We ran r2SCAN+rVV10 on the CaB2N2H10 bilayer and found that its work of separation is 0.274 J/m², its shear stiffness is 9.36 GPa/nm and its gap between the layers' outermost nuclei is 0.908 Å.
We ran r2SCAN+rVV10 on SrF2(110) [Fm-3m] with an Ag(110) [Fm-3m] overlayer and found that its shortest distance across is 2.49 Å and its interface dipole is 1.58 eV.
When Cu2ZnSnS4(001) [I-4] with a SrMoO4(001) [I4_1/a] overlayer, lattice match 2 is calculated with r2SCAN+rVV10, the work of separation is 0.737 J/m², the shortest distance across is 2.06 Å and the interface dipole is -0.865 eV.
We ran r2SCAN+rVV10 with HSE06 band edges on Mg2Si(110) [Fm-3m]/CuGaS2(110) [I-42d], lattice match 2 and found that its valence offset (film less substrate) is 0.694 eV and its conduction offset (film less substrate) is -0.952 eV.
When the Cu(111)/HfSiO4(101) interface is calculated with r2SCAN+rVV10 (remark: this method failed a lab check: a work of adhesion's change between two substrates), the work of separation is 1.11 J/m², the work of adhesion (at most twice the metal's surface energy) is 1.11 J/m² and the contact angle is 114 degrees.
When the InAsP (18.75% P)/InAlAs (18.75% In) interface (substrate: InP(001)) is calculated with HSE06 + SOC, the electron barrier from the first layer into the second is 0.858 eV, the hole barrier from the first layer into the second is 0.384 eV, the calculated first layer's gap is 0.511 eV and the calculated second layer's gap is 1.75 eV.
When the Sb(0001)/Ta-terminated Ta2N(10−11) interface is calculated with r2SCAN+rVV10, the work of separation is 2.93 J/m², the work of adhesion (at most twice the metal's surface energy) is 0.601 J/m², the contact angle is 0 degrees and the spacing is 1.01 Å.
We ran r2SCAN+rVV10 on Sr2TiO4(001) [I4/mmm] with a NbIr(110) [P4/mmm] overlayer and found that its shortest distance across is 1.99 Å and its interface dipole is 3.45 eV.
We ran r2SCAN+rVV10 on trigonal C5V6 and found that its work of adhesion to Mg(0001) by r2SCAN+rVV10 is 2.07 J/m², its energy of the interface with Mg(0001) by r2SCAN+rVV10 is 0.96 J/m² and its wetting ratio with Mg(0001) by r2SCAN+rVV10 is 1.464.
We ran r2SCAN+rVV10 on SrN6(011) [Fddd] with a ScAlN2(010) [Pmc2_1] [wurtzite (10-10)] overlayer and found that its work of separation is 0.851 J/m², its shortest distance across is 2.35 Å and its interface dipole is -1.03 eV.
We ran r2SCAN+rVV10 with HSE06 band edges on Ta2O5(111) [C2/c]/MgTe(10-10) [P6_3mc] and found that its valence offset (film less substrate) is -2.77 eV and its conduction offset (film less substrate) is -1.19 eV.
When ZnSb2O6(100) [P4_2/mnm] with a TiAl3(101) [I4/mmm] overlayer is calculated with r2SCAN+rVV10 (remark: this method failed a lab check: work of separation), the work of separation is 3.93 J/m².
When K2O(111) [Fm-3m] with a TiN(100) [Fm-3m] overlayer is calculated with r2SCAN+rVV10 (remark: this method failed a lab check: work of separation), the work of separation is 0.324 J/m².
When Ca on Si(001) is calculated with r2SCAN with HSE06 band edges, the electron barrier is 0.0942 eV and the hole barrier is 1.02 eV. When Ca on Si is measured, the Schottky barrier for electrons is 0.4 eV (300 K, n-type).
When P4/nmm SnO(001) on Fm-3m CsF(100) is calculated with r2SCAN+rVV10, the work of separation is 0.161 J/m², the shortest distance across is 4.01 Å and the interface dipole is 0.224 eV.
We ran r2SCAN+rVV10 on Si3Ge(112) [P-4m2] [diamond structure (110)] with a CoSi2(110) [Fm-3m] overlayer and found that its shortest distance across is 2.30 Å and its interface dipole is 0.169 eV.
We ran r2SCAN+rVV10 on P63/mmc Pt2B(0001) on P63/mmc Co(0001) and found that its work of separation is 3.90 J/m², its shortest distance across is 2.50 Å and its contact potential is 0.311 eV.
We ran r2SCAN+rVV10 with HSE06 band edges on P212121 BaGeO3(001) on I4/mmm Ba2ZrO4(001) and found that its valence offset (film less substrate) is -1.58 eV and its conduction offset (film less substrate) is -0.690 eV.
When Al0.875Ga0.125N/AlN on AlN(0001) is calculated with HSE06 + SOC (remark: this method failed a lab check: barrier for holes), the hole barrier from the first layer into the second is 0.0379 eV.
We ran r2SCAN+rVV10 on ScAlN2(110) [Pmc2_1] [wurtzite (10-10)] with a Pd(110) [Fm-3m] overlayer (remark: this method failed a lab check: work of separation) and found that its work of separation is 2.74 J/m².
We ran r2SCAN+rVV10 on P21/c Ba3P14(10-1) on P-4m2 Si3Ge(112) [diamond structure (110)] and found that its work of separation is 0.619 J/m², its shortest distance across is 2.26 Å and its interface dipole is -1.24 eV.
When Ba2PCl(0001) [R-3m] with an Ag(110) [Fm-3m] overlayer, lattice match 2 is calculated with r2SCAN+rVV10, the shortest distance across is 2.56 Å and the interface dipole is 0.396 eV.
When an amorphous SiO2/HfO2 gate stack with 50% Mg–50% Pm oxide dipole layer is calculated with r²SCAN (remark: a learned potential made the glass), the threshold shift is -0.406 V, the added thickness is 2.04 Å and the energy per cation from its crystalline oxide is -0.106 eV.
We ran r2SCAN+rVV10 on LiTl(110) [Pm-3m] with an YSi2(10-10) [P6/mmm] overlayer and found that its work of separation is 1.21 J/m², its shortest distance across is 2.49 Å and its contact potential is 0.990 eV.
When YPO4(110) [I4_1/amd] with an YB6(111) [Pm-3m] overlayer is calculated with r2SCAN+rVV10, the shortest distance across is 1.66 Å and the interface dipole is 0.576 eV.
We ran r2SCAN+rVV10 with HSE06 band edges on PbSe(110) [Fm-3m] covered by Fe(110) [Im-3m] (remark: this method failed a lab check: a barrier's change between two metals on one substrate) and found that its hole barrier is 0.506 eV.
When ZrO2(001) [P4_2/nmc]/CdSe(11-20) [P6_3mc] is calculated with r2SCAN+rVV10 with HSE06 band edges, the valence offset (film less substrate) is -2.53 eV and the conduction offset (film less substrate) is 1.71 eV.
When P63/mmc CuAlO2(10-10) on I4/m Ba2CaWO6(001) is calculated with r2SCAN+rVV10 with HSE06 band edges, the valence offset (film less substrate) is 2.12 eV and the conduction offset (film less substrate) is 1.38 eV.
When Fm-3m Cu(111) on P63mc InN(10-10) is calculated with r2SCAN+rVV10, the shortest distance across is 1.98 Å and the interface dipole is 0.212 eV.
When KO(111) [Cmce] with a LiPd(0001) [P-6m2] overlayer, lattice match 2 is calculated with r2SCAN+rVV10 (remark: this method failed a lab check: work of separation), the work of separation is 0.571 J/m².
We ran r²SCAN on CdGeIn2N4 [#31] and found that its shear modulus is 64 GPa and its Young's modulus is 169 GPa.
We ran r2SCAN+rVV10 with HSE06 band edges on Fddd Sc2Se3(001) on I4/mmm Ca4As2O(001) and found that its valence offset (film less substrate) is -0.585 eV and its conduction offset (film less substrate) is -1.20 eV.